Calculated properties

Task: estimate the rVV10 result for Bi6O3GeS5 (Cmme) (middle pair).
Answer: calculated E_LUMO − E_HOMO 0.000 eV